the reaction CH3C(CH3)C(CH3)CH3* → CH3C(CH2)C(CH3)CH3* + H* on Ru(10-15) was studied in harmonic transition-state theory on RPBE//rev-vdW-DF2, where its log10 k_fwd (s⁻¹) at 200 °C equals 11.7, its log10 k_fwd (s⁻¹) at 300 °C equals 11.9, its log10 k_fwd (s⁻¹) at 400 °C equals 12.1, its log10 kb (s⁻¹ per site, unit coverages) at 300 °C equals 6.9 and its log₁₀ of the surface reaction probability per collision from the gas phase at 300 °C equals -3.3.
the surface reaction SiCl3N(CH3)2(a) → SiCl2N(CH3)2(a) + Cl(a) on the Si termination of TiSi(210) (unit cell axes b < c < a) was studied in harmonic transition-state theory on rev-vdW-DF2 (remark: this method missed its lab check on barriers), where its log10 k_fwd (s⁻¹) at 200 °C equals 8.1, its log10 k_fwd (s⁻¹) at 300 °C equals 8.7, its log10 k_fwd (s⁻¹) at 400 °C equals 9.0, its log10 kb (s⁻¹ per site, unit coverages) at 300 °C equals -3.7 and its log₁₀ of the surface reaction probability per collision from the gas phase at 300 °C equals -1.5.
the reaction CH3CH(CH3)NCCHNC(C)CH3* → CH3CH(CH3)NCCHN* + CH3CC* on Al/Co-terminated CoAl(110) was studied in harmonic transition-state theory on r2SCAN+rVV10//rev-vdW-DF2 (remark: the same calculation in rev-vdW-DF2 missed its lab check on barriers; the program warned about an electronic state; the slab's lower magnetic state isn't used), where its log10 k_fwd (s⁻¹) at 200 °C equals 6.2, its log10 k_fwd (s⁻¹) at 300 °C equals 7.5 and its log10 k_fwd (s⁻¹) at 400 °C equals 8.4.
CH3Cl(ads) → CH3(ads) + Cl(ads) on NiAl(110) with mixed Al/Ni termination was studied in harmonic transition-state theory on optB88-vdW//rev-vdW-DF2 (remark: the same calculation in rev-vdW-DF2 missed its lab check on barriers), where its log10 k_fwd (s⁻¹) at 200 °C equals 5.6, its log10 k_fwd (s⁻¹) at 300 °C equals 7.0, its log10 k_fwd (s⁻¹) at 400 °C equals 8.0, its log10 kb (s⁻¹ per site, unit coverages) at 300 °C equals 1.5 and its log₁₀ of the surface reaction probability per collision from the gas phase at 300 °C equals -4.6.